First-principles data

When B at the Σ19 (116)[1-10] symmetric tilt grain boundary in bcc W (W substitutional site, 0.9 Å off the boundary plane, 1 solute/0.62 nm²) is calculated with r²SCAN (remark: this method missed its lab check), the segregation energy from interstitial solution in bulk tungsten (negative when the solute is bound) is -2.80 eV.